| formula | system | theory | remark | E(+2/+1) − EV, with EV of Si [eV] | E(+1/0) − EV, with EV of Si [eV] |
|---|---|---|---|---|---|
| a Si vacancy near the interface of SiO2 on Si(001) under 1.5% biaxial tension | 7.6 Å into the Si from interface 1, at a site bonded to 4 Si | r²SCAN | one site in one model; one charge is only metastable; the same calculation in HSE06 missed its lab check | -0.49 | -0.02 |